Relaxed structures from a DFT study of SiH3N(CH3)2 adsorbed on Si-terminated NiSi2(111) precovered with 3.5 N(CH3)2 per nm²

They can include metastable forms and reference structures, such as a clean host or a free molecule. Learned potentials proposed many of the starting structures, and made any amorphous part.

A slab (C10H33N5Ni36Si73), relaxed in rev-vdW-DF2 with the first 54 atoms held:
157
Lattice="11.5344 0 0 -5.7672 9.9891 0 0 0 30" pbc="T T F"
Si 0 2.22 6
Si 3.845 2.22 6
Si 7.69 2.22 6
Si -1.922 5.55 6
Si 1.922 5.55 6
Si 5.767 5.55 6
Si -3.845 8.879 6
Si 0 8.879 6
Si 3.845 8.879 6
Ni 1.922 1.11 6.785
Ni 5.767 1.11 6.785
Ni 9.612 1.11 6.785
Ni 0 4.44 6.785
Ni 3.845 4.44 6.785
Ni 7.69 4.44 6.785
Ni -1.922 7.769 6.785
Ni 1.922 7.769 6.785
Ni 5.767 7.769 6.785
Si 0 0 7.57
Si 3.845 0 7.57
Si 7.69 0 7.57
Si -1.922 3.33 7.57
Si 1.922 3.33 7.57
Si 5.767 3.33 7.57
Si -3.845 6.659 7.57
Si 0 6.659 7.57
Si 3.845 6.659 7.57
Si 1.922 1.11 9.139
Si 5.767 1.11 9.139
Si 9.612 1.11 9.139
Si 0 4.44 9.139
Si 3.845 4.44 9.139
Si 7.69 4.44 9.139
Si -1.922 7.769 9.139
Si 1.922 7.769 9.139
Si 5.767 7.769 9.139
Ni 0 0 9.924
Ni 3.845 0 9.924
Ni 7.69 0 9.924
Ni -1.922 3.33 9.924
Ni 1.922 3.33 9.924
Ni 5.767 3.33 9.924
Ni -3.845 6.659 9.924
Ni 0 6.659 9.924
Ni 3.845 6.659 9.924
Si 0 2.22 10.709
Si 3.845 2.22 10.709
Si 7.69 2.22 10.709
Si -1.922 5.55 10.709
Si 1.922 5.55 10.709
Si 5.767 5.55 10.709
Si -3.845 8.879 10.709
Si 0 8.879 10.709
Si 3.845 8.879 10.709
Si -1.896 3.312 12.29
Si 1.954 3.31 12.279
Si 5.8 3.307 12.289
Si -3.818 6.64 12.281
Si 0.021 6.648 12.285
Si 3.872 6.643 12.278
Si -5.742 9.974 12.279
Si -1.892 9.973 12.28
Si 1.949 9.977 12.288
Ni 7.723 2.2 13.048
Ni 1.945 5.534 13.037
Ni 5.8 5.53 13.046
Ni -3.816 8.862 13.042
Ni 3.871 8.861 13.05
Ni 0.032 2.204 13.051
Ni 3.882 2.195 13.057
Ni -1.898 5.531 13.053
Ni 0.029 8.87 13.056
Si 3.871 4.423 13.831
Si 5.796 7.75 13.846
Si 1.945 7.753 13.849
Si 1.956 1.093 13.856
Si 5.808 1.098 13.896
Si 9.641 1.095 13.855
Si 0.025 4.427 13.852
Si 7.715 4.412 13.876
Si -1.89 7.751 13.857
Si 1.947 5.543 15.441
Si -3.795 8.847 15.424
Si 0.062 2.2 15.459
Si 3.903 2.197 15.47
Si 7.747 2.176 15.527
Si -1.89 5.503 15.494
Si 5.801 5.509 15.452
Si 0.049 8.857 15.499
Si 3.897 8.862 15.457
Ni 9.688 1.09 16.118
Ni 0.046 4.419 16.116
Ni 3.861 4.421 16.089
Ni -1.879 7.737 16.145
Ni 5.822 7.736 16.133
Ni 1.978 7.758 16.11
Ni 1.984 1.069 16.152
Ni 5.825 1.093 16.195
Ni 7.711 4.397 16.163
Si 1.949 3.321 16.887
Si -3.802 6.625 16.877
Si 3.864 6.629 16.87
Si -5.727 9.961 16.881
Si -1.867 9.962 16.894
Si -1.906 3.3 17.032
Si 5.785 3.323 17.036
Si 0.019 6.635 17.017
Si 1.971 9.954 17.048
N 5.434 3.537 18.745
H -0.306 1.789 18.826
N -1.769 3.315 18.772
H 1.622 5.19 18.833
N 0.112 6.662 18.761
H 3.641 8.388 18.77
N 2.175 9.908 18.784
H 6.335 5.441 18.867
H 4.357 1.734 18.953
H 8.375 4.862 19.069
H -1.429 8.063 19.075
H 6.504 1.393 19.176
H -3.848 8.655 19.158
C -0.675 2.63 19.433
C 4.444 2.725 19.426
H 3.439 3.199 19.398
C 5.606 4.817 19.405
H 4.652 5.385 19.445
C 1.226 6.021 19.438
C 3.309 9.237 19.387
H 4.176 9.913 19.526
H 0.178 3.31 19.627
C -2.378 4.326 19.62
H 2.057 6.727 19.632
C -0.548 7.66 19.592
C 7.342 0.897 19.674
H 0.134 8.498 19.828
H 8.071 1.677 19.964
H -1.629 5.065 19.958
H 2.5 0.873 20.222
H 5.688 7.677 20.263
H -1.014 2.22 20.403
H 5.962 4.674 20.442
H 0.893 5.611 20.41
Si -4.535 8.363 20.449
H 3.025 8.841 20.381
H 4.726 2.586 20.486
H 8.701 3.858 20.514
H -0.88 7.202 20.542
H 6.975 0.405 20.595
C 1.964 0.918 21.181
H -3.653 7.425 21.238
N -4.837 9.885 21.217
H 1.513 1.923 21.269
H 2.705 0.813 22.002
H 5.055 9.193 22.336
C -5.687 9.954 22.392
H -0.408 0.956 22.454
H -5.128 9.8 23.338

A slab (C10H33N5Ni36Si73), relaxed in rev-vdW-DF2 with the first 54 atoms held:
157
Lattice="11.5344 0 0 -5.7672 9.9891 0 0 0 30" pbc="T T F"
Si 0 2.22 6
Si 3.845 2.22 6
Si 7.69 2.22 6
Si -1.922 5.55 6
Si 1.922 5.55 6
Si 5.767 5.55 6
Si -3.845 8.879 6
Si 0 8.879 6
Si 3.845 8.879 6
Ni 1.922 1.11 6.785
Ni 5.767 1.11 6.785
Ni 9.612 1.11 6.785
Ni 0 4.44 6.785
Ni 3.845 4.44 6.785
Ni 7.69 4.44 6.785
Ni -1.922 7.769 6.785
Ni 1.922 7.769 6.785
Ni 5.767 7.769 6.785
Si 0 0 7.57
Si 3.845 0 7.57
Si 7.69 0 7.57
Si -1.922 3.33 7.57
Si 1.922 3.33 7.57
Si 5.767 3.33 7.57
Si -3.845 6.659 7.57
Si 0 6.659 7.57
Si 3.845 6.659 7.57
Si 1.922 1.11 9.139
Si 5.767 1.11 9.139
Si 9.612 1.11 9.139
Si 0 4.44 9.139
Si 3.845 4.44 9.139
Si 7.69 4.44 9.139
Si -1.922 7.769 9.139
Si 1.922 7.769 9.139
Si 5.767 7.769 9.139
Ni 0 0 9.924
Ni 3.845 0 9.924
Ni 7.69 0 9.924
Ni -1.922 3.33 9.924
Ni 1.922 3.33 9.924
Ni 5.767 3.33 9.924
Ni -3.845 6.659 9.924
Ni 0 6.659 9.924
Ni 3.845 6.659 9.924
Si 0 2.22 10.709
Si 3.845 2.22 10.709
Si 7.69 2.22 10.709
Si -1.922 5.55 10.709
Si 1.922 5.55 10.709
Si 5.767 5.55 10.709
Si -3.845 8.879 10.709
Si 0 8.879 10.709
Si 3.845 8.879 10.709
Si -1.896 3.312 12.29
Si 1.953 3.311 12.279
Si 5.8 3.308 12.289
Si -3.818 6.64 12.281
Si 0.021 6.649 12.285
Si 3.872 6.643 12.278
Si -5.742 9.975 12.279
Si -1.893 9.973 12.28
Si 1.949 9.977 12.288
Ni 7.722 2.201 13.048
Ni 1.945 5.534 13.037
Ni 5.799 5.531 13.046
Ni -3.816 8.862 13.042
Ni 3.871 8.862 13.05
Ni 0.032 2.205 13.051
Ni 3.881 2.195 13.056
Ni -1.898 5.531 13.053
Ni 0.028 8.87 13.056
Si 3.871 4.423 13.831
Si 1.945 7.754 13.848
Si 5.796 7.75 13.846
Si 1.956 1.093 13.855
Si 5.807 1.099 13.895
Si 9.641 1.095 13.855
Si 0.024 4.427 13.852
Si 7.715 4.413 13.876
Si -1.89 7.752 13.857
Si 1.946 5.544 15.441
Si -3.795 8.848 15.424
Si 0.061 2.2 15.459
Si 3.902 2.198 15.469
Si 7.747 2.177 15.527
Si -1.891 5.504 15.494
Si 5.801 5.51 15.453
Si 0.049 8.858 15.499
Si 3.897 8.863 15.457
Ni 9.687 1.09 16.118
Ni 0.045 4.42 16.115
Ni 3.86 4.422 16.089
Ni -1.879 7.738 16.145
Ni 5.822 7.737 16.134
Ni 1.978 7.759 16.109
Ni 1.983 1.07 16.15
Ni 5.824 1.095 16.194
Ni 7.71 4.398 16.164
Si 1.949 3.322 16.887
Si -3.802 6.627 16.879
Si 3.864 6.63 16.87
Si -5.727 9.962 16.88
Si -1.868 9.963 16.893
Si -1.907 3.301 17.031
Si 5.784 3.324 17.036
Si 0.019 6.635 17.016
Si 1.97 9.956 17.045
N 5.43 3.54 18.744
H -0.305 1.793 18.824
N -1.771 3.316 18.772
H 1.624 5.191 18.83
N 0.113 6.663 18.76
H 3.649 8.401 18.764
N 2.17 9.909 18.781
H 4.346 1.739 18.949
H 6.335 5.441 18.867
H 8.37 4.86 19.071
H -1.429 8.063 19.074
H 6.486 1.378 19.173
H -3.834 8.703 19.153
C -0.676 2.631 19.433
C 4.439 2.728 19.424
H 3.436 3.207 19.401
C 5.604 4.819 19.404
H 4.651 5.389 19.443
C 1.227 6.021 19.436
C 3.306 9.242 19.386
H 4.167 9.924 19.537
H 0.175 3.313 19.63
C -2.381 4.325 19.621
H 2.058 6.728 19.631
C -0.548 7.657 19.592
C 7.329 0.893 19.671
H 0.132 8.496 19.832
H 8.05 1.681 19.959
H -1.633 5.065 19.959
H 5.7 7.692 20.222
H 2.492 0.906 20.261
H -1.016 2.218 20.401
H 5.958 4.675 20.442
H 0.894 5.609 20.407
Si -4.532 8.387 20.431
H 3.019 8.835 20.375
H 4.723 2.585 20.484
H 8.699 3.856 20.515
H -0.883 7.198 20.54
H 6.968 0.399 20.593
C 1.939 0.936 21.211
H -3.651 7.447 21.218
N -4.855 9.896 21.216
H 1.481 1.937 21.302
H 2.667 0.826 22.043
H 5.03 9.174 22.306
H -0.455 0.938 22.447
C -5.722 9.943 22.38
H -5.174 9.785 23.333

A slab (C10H33N5Ni36Si73), relaxed in rev-vdW-DF2 with the first 54 atoms held:
157
Lattice="11.5344 0 0 -5.7672 9.9891 0 0 0 30" pbc="T T F"
Si 0 2.22 6
Si 3.845 2.22 6
Si 7.69 2.22 6
Si -1.922 5.55 6
Si 1.922 5.55 6
Si 5.767 5.55 6
Si -3.845 8.879 6
Si 0 8.879 6
Si 3.845 8.879 6
Ni 1.922 1.11 6.785
Ni 5.767 1.11 6.785
Ni 9.612 1.11 6.785
Ni 0 4.44 6.785
Ni 3.845 4.44 6.785
Ni 7.69 4.44 6.785
Ni -1.922 7.769 6.785
Ni 1.922 7.769 6.785
Ni 5.767 7.769 6.785
Si 0 0 7.57
Si 3.845 0 7.57
Si 7.69 0 7.57
Si -1.922 3.33 7.57
Si 1.922 3.33 7.57
Si 5.767 3.33 7.57
Si -3.845 6.659 7.57
Si 0 6.659 7.57
Si 3.845 6.659 7.57
Si 1.922 1.11 9.139
Si 5.767 1.11 9.139
Si 9.612 1.11 9.139
Si 0 4.44 9.139
Si 3.845 4.44 9.139
Si 7.69 4.44 9.139
Si -1.922 7.769 9.139
Si 1.922 7.769 9.139
Si 5.767 7.769 9.139
Ni 0 0 9.924
Ni 3.845 0 9.924
Ni 7.69 0 9.924
Ni -1.922 3.33 9.924
Ni 1.922 3.33 9.924
Ni 5.767 3.33 9.924
Ni -3.845 6.659 9.924
Ni 0 6.659 9.924
Ni 3.845 6.659 9.924
Si 0 2.22 10.709
Si 3.845 2.22 10.709
Si 7.69 2.22 10.709
Si -1.922 5.55 10.709
Si 1.922 5.55 10.709
Si 5.767 5.55 10.709
Si -3.845 8.879 10.709
Si 0 8.879 10.709
Si 3.845 8.879 10.709
Si -1.89 3.317 12.28
Si 1.955 3.317 12.29
Si 5.793 3.315 12.279
Si -3.82 6.64 12.28
Si 0.034 6.643 12.29
Si 3.868 6.638 12.289
Si -5.737 9.972 12.28
Si -1.883 9.978 12.285
Si 1.954 9.97 12.28
Ni 7.722 2.205 13.04
Ni -1.893 5.536 13.05
Ni 1.95 5.529 13.048
Ni -3.805 8.863 13.036
Ni 3.874 8.861 13.049
Ni 0.035 2.201 13.051
Ni 3.878 2.209 13.057
Ni 5.79 5.527 13.057
Ni 0.04 8.861 13.056
Si 9.645 1.091 13.849
Si 5.805 7.754 13.835
Si 1.963 1.094 13.851
Si 5.799 1.092 13.853
Si 0.034 4.426 13.855
Si 3.866 4.427 13.897
Si 7.719 4.425 13.852
Si 1.961 7.74 13.881
Si -1.881 7.757 13.853
Si 7.747 2.189 15.418
Si -3.772 8.87 15.443
Si 0.053 2.201 15.464
Si 3.898 2.194 15.494
Si -1.882 5.534 15.463
Si 1.967 5.506 15.528
Si 5.808 5.524 15.467
Si 0.068 8.833 15.494
Si 3.909 8.835 15.456
Ni 1.973 1.094 16.113
Ni 5.832 1.08 16.14
Ni 9.661 1.073 16.138
Ni 0.026 4.419 16.117
Ni 7.73 4.4 16.145
Ni 5.849 7.746 16.092
Ni -1.867 7.753 16.118
Ni 3.887 4.418 16.198
Ni 2 7.726 16.172
Si -1.867 3.304 16.874
Si 5.807 3.302 16.881
Si -3.774 6.652 16.889
Si -5.688 9.955 16.872
Si 1.974 9.955 16.875
Si 0.078 6.628 17.037
Si 3.925 6.647 17.042
Si -1.836 9.969 17.018
Si 1.971 3.289 17.051
N 3.864 0.011 18.763
H 0.293 1.705 18.768
N 1.752 3.233 18.784
H -1.522 5.093 18.821
N -0.077 6.634 18.775
N 4.276 6.855 18.752
H -3.454 8.57 18.839
H 3.357 8.75 18.885
H 5.363 5.055 18.955
H 5.457 1.354 19.075
H 1.313 8.18 19.084
H 3.207 4.688 19.193
H 8.765 1.472 19.398
C 0.613 2.563 19.382
C -1.171 5.94 19.431
C 5.272 6.044 19.429
H 6.274 6.524 19.402
C 4.095 8.132 19.417
H -0.26 3.233 19.505
H 7.62 3.634 19.451
H 5.045 8.707 19.455
C -3.022 9.377 19.451
C 4.558 0.986 19.59
H -2.035 6.61 19.613
C 0.535 7.635 19.634
H 1.94 0.114 19.677
C 2.358 4.202 19.683
H 3.911 1.852 19.825
H 1.637 4.989 19.97
H -0.214 8.367 19.985
H 0.888 2.182 20.383
H -0.837 5.54 20.405
H -2.682 8.937 20.407
H 4.869 0.52 20.544
C 8.781 1.466 20.505
H 4.991 5.901 20.49
H 0.996 7.157 20.519
H 3.746 7.98 20.456
C 7.65 3.614 20.556
H 2.71 3.701 20.605
H 7.899 0.884 20.849
H 9.69 0.933 20.824
H 6.678 3.205 20.91
H 7.732 4.653 20.91
N 8.789 2.83 21.013
Si 9.511 3.172 22.544
H -0.707 2.471 22.595
H -1.849 4.651 22.647
H 8.713 2.727 23.739

A slab (C10H33N5Ni36Si73), relaxed in rev-vdW-DF2 with the first 54 atoms held:
157
Lattice="11.5344 0 0 -5.7672 9.9891 0 0 0 30" pbc="T T F"
Si 0 2.22 6
Si 3.845 2.22 6
Si 7.69 2.22 6
Si -1.922 5.55 6
Si 1.922 5.55 6
Si 5.767 5.55 6
Si -3.845 8.879 6
Si 0 8.879 6
Si 3.845 8.879 6
Ni 1.922 1.11 6.785
Ni 5.767 1.11 6.785
Ni 9.612 1.11 6.785
Ni 0 4.44 6.785
Ni 3.845 4.44 6.785
Ni 7.69 4.44 6.785
Ni -1.922 7.769 6.785
Ni 1.922 7.769 6.785
Ni 5.767 7.769 6.785
Si 0 0 7.57
Si 3.845 0 7.57
Si 7.69 0 7.57
Si -1.922 3.33 7.57
Si 1.922 3.33 7.57
Si 5.767 3.33 7.57
Si -3.845 6.659 7.57
Si 0 6.659 7.57
Si 3.845 6.659 7.57
Si 1.922 1.11 9.139
Si 5.767 1.11 9.139
Si 9.612 1.11 9.139
Si 0 4.44 9.139
Si 3.845 4.44 9.139
Si 7.69 4.44 9.139
Si -1.922 7.769 9.139
Si 1.922 7.769 9.139
Si 5.767 7.769 9.139
Ni 0 0 9.924
Ni 3.845 0 9.924
Ni 7.69 0 9.924
Ni -1.922 3.33 9.924
Ni 1.922 3.33 9.924
Ni 5.767 3.33 9.924
Ni -3.845 6.659 9.924
Ni 0 6.659 9.924
Ni 3.845 6.659 9.924
Si 0 2.22 10.709
Si 3.845 2.22 10.709
Si 7.69 2.22 10.709
Si -1.922 5.55 10.709
Si 1.922 5.55 10.709
Si 5.767 5.55 10.709
Si -3.845 8.879 10.709
Si 0 8.879 10.709
Si 3.845 8.879 10.709
Si -1.89 3.317 12.28
Si 1.954 3.317 12.29
Si 5.793 3.315 12.279
Si -3.82 6.641 12.28
Si 0.034 6.644 12.29
Si 3.868 6.639 12.289
Si -5.737 9.973 12.28
Si -1.883 9.979 12.285
Si 1.953 9.97 12.28
Ni 7.722 2.205 13.04
Ni -1.893 5.537 13.05
Ni 1.95 5.529 13.048
Ni -3.806 8.864 13.036
Ni 3.874 8.861 13.049
Ni 0.034 2.201 13.051
Ni 3.878 2.21 13.057
Ni 5.789 5.528 13.057
Ni 0.04 8.861 13.056
Si 9.645 1.092 13.849
Si 5.805 7.755 13.835
Si 1.963 1.095 13.851
Si 5.799 1.092 13.853
Si 0.033 4.426 13.855
Si 3.866 4.428 13.897
Si 7.719 4.426 13.853
Si 1.961 7.74 13.88
Si -1.882 7.758 13.853
Si 7.746 2.19 15.419
Si -3.773 8.871 15.443
Si 0.052 2.202 15.464
Si 3.897 2.195 15.495
Si -1.883 5.535 15.463
Si 1.966 5.507 15.528
Si 5.807 5.526 15.468
Si 0.068 8.835 15.493
Si 3.909 8.836 15.456
Ni 1.972 1.096 16.113
Ni 5.831 1.082 16.14
Ni 9.66 1.075 16.137
Ni 0.026 4.421 16.117
Ni 7.729 4.401 16.145
Ni 5.848 7.748 16.092
Ni -1.868 7.754 16.118
Ni 3.886 4.42 16.199
Ni 1.999 7.727 16.171
Si -1.867 3.305 16.875
Si 5.807 3.303 16.882
Si -3.775 6.654 16.89
Si -5.688 9.957 16.872
Si 1.974 9.956 16.874
Si 0.078 6.63 17.037
Si 3.923 6.649 17.042
Si -1.836 9.97 17.018
Si 1.97 3.291 17.051
N 3.862 0.014 18.763
H 0.292 1.706 18.768
N 1.75 3.235 18.784
H -1.521 5.095 18.822
N -0.077 6.637 18.775
N 4.273 6.86 18.752
H -3.453 8.569 18.839
H 3.354 8.755 18.883
H 5.36 5.06 18.957
H 5.452 1.36 19.075
H 1.311 8.184 19.083
H 3.205 4.69 19.194
H 8.702 1.518 19.381
C 0.611 2.564 19.382
C -1.171 5.943 19.431
C 5.268 6.049 19.431
H 6.27 6.529 19.404
C 4.091 8.138 19.416
H -0.262 3.234 19.505
H 7.621 3.711 19.474
H 5.042 8.712 19.454
C -3.023 9.379 19.451
C 4.554 0.991 19.59
H -2.036 6.613 19.611
C 0.534 7.639 19.633
H 1.938 0.114 19.675
C 2.356 4.204 19.683
H 3.904 1.855 19.825
H 1.635 4.992 19.969
H -0.216 8.371 19.982
H 0.886 2.184 20.383
H -0.838 5.544 20.406
H -2.683 8.94 20.408
H 4.865 0.526 20.545
C 8.73 1.496 20.486
H 4.987 5.907 20.491
H 0.995 7.162 20.519
H 3.742 7.986 20.454
H 2.707 3.705 20.605
C 7.658 3.671 20.579
H 7.837 0.932 20.832
H 9.628 0.934 20.787
H 6.678 3.282 20.933
H 7.769 4.702 20.949
N 8.779 2.852 21.014
Si 9.524 3.152 22.543
H -0.717 2.408 22.575
H -1.788 4.623 22.662
H 8.721 2.719 23.739

A slab (C10H33N5Ni36Si73), relaxed in rev-vdW-DF2 with the first 54 atoms held:
157
Lattice="11.5344 0 0 -5.7672 9.9891 0 0 0 30" pbc="T T F"
Si 0 2.22 6
Si 3.845 2.22 6
Si 7.69 2.22 6
Si -1.922 5.55 6
Si 1.922 5.55 6
Si 5.767 5.55 6
Si -3.845 8.879 6
Si 0 8.879 6
Si 3.845 8.879 6
Ni 1.922 1.11 6.785
Ni 5.767 1.11 6.785
Ni 9.612 1.11 6.785
Ni 0 4.44 6.785
Ni 3.845 4.44 6.785
Ni 7.69 4.44 6.785
Ni -1.922 7.769 6.785
Ni 1.922 7.769 6.785
Ni 5.767 7.769 6.785
Si 0 0 7.57
Si 3.845 0 7.57
Si 7.69 0 7.57
Si -1.922 3.33 7.57
Si 1.922 3.33 7.57
Si 5.767 3.33 7.57
Si -3.845 6.659 7.57
Si 0 6.659 7.57
Si 3.845 6.659 7.57
Si 1.922 1.11 9.139
Si 5.767 1.11 9.139
Si 9.612 1.11 9.139
Si 0 4.44 9.139
Si 3.845 4.44 9.139
Si 7.69 4.44 9.139
Si -1.922 7.769 9.139
Si 1.922 7.769 9.139
Si 5.767 7.769 9.139
Ni 0 0 9.924
Ni 3.845 0 9.924
Ni 7.69 0 9.924
Ni -1.922 3.33 9.924
Ni 1.922 3.33 9.924
Ni 5.767 3.33 9.924
Ni -3.845 6.659 9.924
Ni 0 6.659 9.924
Ni 3.845 6.659 9.924
Si 0 2.22 10.709
Si 3.845 2.22 10.709
Si 7.69 2.22 10.709
Si -1.922 5.55 10.709
Si 1.922 5.55 10.709
Si 5.767 5.55 10.709
Si -3.845 8.879 10.709
Si 0 8.879 10.709
Si 3.845 8.879 10.709
Si -1.902 3.312 12.288
Si 1.953 3.312 12.279
Si 5.802 3.314 12.288
Si -3.816 6.642 12.28
Si 0.027 6.639 12.28
Si 3.885 6.648 12.284
Si -5.742 9.976 12.28
Si -1.889 9.973 12.28
Si 1.952 9.975 12.29
Ni 0.026 2.204 13.047
Ni 7.716 2.2 13.049
Ni 1.962 5.535 13.036
Ni -3.813 8.864 13.04
Ni 3.879 2.204 13.051
Ni -1.9 5.53 13.058
Ni 5.808 5.531 13.056
Ni 0.033 8.855 13.053
Ni 3.877 8.868 13.054
Si 1.954 1.096 13.845
Si 0.038 4.427 13.833
Si 5.803 1.09 13.858
Si 9.637 1.101 13.877
Si 3.886 4.426 13.851
Si 7.722 4.409 13.896
Si -1.891 7.749 13.857
Si 1.964 7.753 13.856
Si 5.799 7.75 13.853
Si 0.048 2.208 15.449
Si 2.001 5.53 15.443
Si -3.791 8.853 15.42
Si 3.906 2.186 15.464
Si 7.724 2.189 15.528
Si -1.874 5.506 15.47
Si 5.82 5.519 15.495
Si 0.054 8.834 15.467
Si 3.889 8.872 15.489
Ni 1.968 1.08 16.133
Ni 5.813 1.053 16.122
Ni 0.073 4.431 16.09
Ni 3.906 4.402 16.115
Ni 1.986 7.738 16.121
Ni 5.823 7.75 16.14
Ni 9.667 1.109 16.165
Ni 7.74 4.396 16.198
Ni -1.886 7.733 16.152
Si 1.982 3.329 16.872
Si -3.803 6.623 16.885
Si 0.077 6.638 16.892
Si -5.721 9.967 16.866
Si -1.874 9.967 16.887
Si -1.843 3.315 17.033
Si 3.92 6.659 17.021
Si 1.991 9.988 17.034
Si 5.805 3.304 17.057
N -1.493 3.512 18.745
H 3.591 2.666 18.788
N 5.65 3.145 18.791
H 1.894 5.973 18.845
N 3.911 6.588 18.767
H -0.122 9.365 18.825
N 1.931 9.866 18.775
H -0.285 1.788 18.866
H -2.522 5.344 18.954
H 9.735 0.299 19.069
H 5.877 7.278 19.074
H 7.653 3.63 19.182
C 4.496 2.507 19.396
C -0.464 2.73 19.403
H 0.5 3.28 19.443
C -1.702 4.778 19.422
H -0.79 5.413 19.386
C 0.788 9.269 19.439
H 4.631 1.414 19.521
C 2.81 5.935 19.455
H -4.494 9.775 19.465
C 5.106 6.691 19.592
H 0.949 8.192 19.645
C 3.109 9.895 19.626
C 6.796 3.175 19.685
H 3.03 4.874 19.678
H -2.958 7.733 19.748
H 5.523 5.693 19.826
H 7.09 2.154 19.993
H 3.366 8.881 19.982
H -0.765 2.496 20.442
H 4.311 2.942 20.396
H 2.604 6.45 20.413
H 0.6 9.778 20.402
H 8.701 0.55 20.509
H -1.955 4.605 20.485
H 4.864 7.198 20.546
H 6.559 3.757 20.596
H -1.392 7.621 20.58
C -2.46 7.866 20.721
Si 1.685 0.092 20.866
H 1.938 1.551 21.065
N -2.602 9.24 21.177
H -2.882 7.127 21.436
H -5.225 9.7 21.774
H -0.789 9.295 22.249
C -1.86 9.526 22.393
H 3.824 0.603 22.651
H -2.212 8.933 23.262
